At the MACE-MPA-0 (machine-learned potential) level, a neutral Ga antisite on the Co site (Ga(Co)) (next to 3 Ga and 6 Zr) in Co2 Ga4 Zr3 (space group #174) (27-atom cell, from the pure elements) shows a formation energy E_f of 0.1 eV.
At the DFT-r2SCAN level, a neutral vanadium antisite on the Zr site in Pt1 V3 Zr2 (space group #194) (36-atom cell, from the pure elements) shows a formation energy E_f of 1.1 eV.